Compound, System, Functional, Remark, Result
α-cristobalite SiO2(101) with 4.9 single silanols per nm², "reaction O-AlMe2* + H2O2 → O-AlMe(OMe)* + H2O (oxidant's insertion; following O-H* + AlMe3 → O-AlMe2* + CH4; the grafted Al is bonded to one O and one OH of the surface), 1.63 nm² cell", r2SCAN+rVV10, not checked against measurements; a lower path may exist, "E(TS) − E(adsorbed reactants) 0.68 eV; transition state energy ETS referenced to the non-interacting reactants -0.22 eV; reverse reaction barrier, measured from an intermediate 4.90 eV; overall barrier height including desorption, max(Ej − Ei) over all states i and later states j 1.10 eV"
"2×1-reconstructed Si(001) with rebonded SB steps, otherwise H-terminated", "reaction SbH3(g) → SbH2* + H* (dissociative adsorption) at the two atoms of the upper terrace's last dimer (bare Si and bare Si), lateral cell area of 4.73 nm²", rev-vdW-DF2//r2SCAN+rVV10, r2SCAN+rVV10 missed its lab check on barriers; a barrierless path may exist; a lower path may exist, "surface reaction barrier from the adsorbed reactant, E_act 0.11 eV; relative energy of the transition state (zero = separated reactants) -0.25 eV; reverse barrier height Eb,rev 2.17 eV; overall reaction barrier, maximum energy rise from any state to a subsequent state 0.11 eV"